A N–Sc defect pair (N<sub>O</sub>–Sc<sub>Hf</sub>) in o-hafnium oxide in Pca2<sub>1</sub> (charge +3, spin 1/2, on the O site with 3 Hf at a mean 2.10 Å, about C1 symmetry, nucleus: Sc with 6 O at 1.96 to 2.27 Å and 1 N at 2.29 Å, part of the defect, 2.29 Å from the atom with the most spin) was studied in hybrid DFT (HSE06) (remark: transition-metal guests' couplings missed their lab check; the electron may be partly the host's own), where its smallest-magnitude principal value of the ⁴⁵Sc hyperfine tensor equals -12.4 MHz, its intermediate-magnitude principal value of the ⁴⁵Sc hyperfine tensor equals -21.9 MHz, its eigenvalue of the hyperfine matrix A(⁴⁵Sc) with the largest absolute value equals -24.3 MHz and its core contribution to the ⁴⁵Sc Fermi contact term equals -1.25 MHz.